Task: estimate the r²SCAN+rVV10 result for an orthorhombic InGaN2(100) [wurtzite (11-20)]/α-NdB3O6(10-1) stack.
Answer: work of separation 0.83 J/m², shortest distance across 1.55 Å and interface dipole 0.20 eV

Q: What does r²SCAN+rVV10 with HSE06 band edges give for tetragonal AgInS2(101) with an InSe(0001) [P6_3/mmc] overlayer?
A: The valence offset (film less substrate) is 0.40 eV and the conduction offset (film less substrate) is 0.07 eV.